Calculated properties

Task: estimate the LDA result for Ge5C3 [Cm] (+2% biaxial strain in the (001) plane).
Answer: volume 14.1 Å³ per atom

Q: What does PBEsol give for Ti3W2Ru [P4/mmm]?
A: The volume is 15.0 Å³ per atom.

Task: estimate the r2SCAN result for RhNi2AgAl4 [P4/mmm].
Answer: volume 13.2 Å³ per atom

Q: What does r2SCAN give for Mg5S4Se [R3m]?
A: The volume is 23.4 Å³ per atom.

Task: estimate the PET-MAD-S 1.6 (machine-learned potential) result for Rb2Ga2SiGe [Amm2].
Answer: volume 29.3 Å³ per atom

Task: estimate the r2SCAN result for ZnMnF6 [R-3].
Answer: volume 11.7 Å³ per atom

Q: What does EAM (force field) give for Zr3TiFe2Al6 [R3m] (remark: doubtful: it relaxed to a cell whose proportions differ from the given one's by over 8%)?
A: The volume is 16.8 Å³ per atom.

Q: What does GAM give for Ga2SeTe2 [Cc]?
A: The volume is 33.3 Å³ per atom.